[rev-vdW-DF2] surface reaction MoF5_ads → MoF4_ads + F_ads on Mo(110) with 10.7 × 10¹⁴ cm⁻² of preadsorbed Si, 1.12 nm² cell (remark: this method missed its lab check on clean surfaces' barriers): transition-state energy relative to the gas-phase reactant = -2.41 eV, transition-state destabilization relative to the clean surface, both energies referenced to the gas (positive = less stable) = 1.50 eV
[PBEsol] bare (110) surface of InAs, band of the C-H stretch of CH3 bonded to N (the higher in wavenumber of 2 such; 2 modes per cell) at the reacting site after the step SiMe3(NMe2) → SiMe3* + NMe2*, 1.6 nm² cell (remark: not checked against measurements; the product may have lower forms; rough, from few k-points): in-plane IR intensity per cell (x + y) = 60 km/mol